Formula  System  Theory  Remark  Migration barrier (one hop, over the second shortest distance, 2.56 Å) [eV]
yttrium fluoride  vacancy-mediated F self-diffusion, orthorhombic, 1+ charge state  CCSD(T) embedded in RPA+  not checked against measurements  0.16